OFR2 run on ZrPdGa (P6₃/mmc, #194) finished: density of states N(E) averaged over approximately E_F ± 0.2 eV = 0.513 states/eV per atom
r2SCAN meta-GGA run on Ni₂Pd₅ (C2/m, #12) finished: density of states N(E) averaged over approximately E_F ± 0.2 eV = 1.180 states/eV per atom, spin polarization near E_F = -73.17 %, maximum spin magnetic moment on a single atom = 1.061 μB
optPBE-vdW run on CaRhBr₆ (R3̄, #148) finished: density of states N(E) averaged over approximately E_F ± 0.2 eV = 0.805 states/eV per atom
DFT (PBEsol) run on Sr₂HfRhO₆ (Fm3̄m, #225), at 10 GPa finished: density of states N(E) averaged over approximately E_F ± 0.2 eV = 0.470 states/eV per atom